DFT results

## BN (space group F-43m), Si on B's site next to a vacancy of B, in the lowest form on its migration path
DFT (r2SCAN) results
remark: not checked against measurements
relaxation volume (charge -2, Fermi level at the valence band top): 9.2 Å³
relaxation volume (charge -2, Fermi level at the conduction band bottom): 8.1 Å³

## tetragonal barium titanate (space group P4mm), P at an interstitial site, dopant-favourable growth limit, μ_P − μ_P(elemental) = -0.32 eV
r2SCAN with HSE06 band edges results
remark: the perfect host is probably unstable at 0 K; a lower state may be missing; not checked against measurements
formation energy with Fermi level at valence band top (charge +4): -5.34 eV
formation energy with Fermi level at valence band top (charge +3): -4.01 eV
formation energy with Fermi level at valence band top (charge -1): 9.05 eV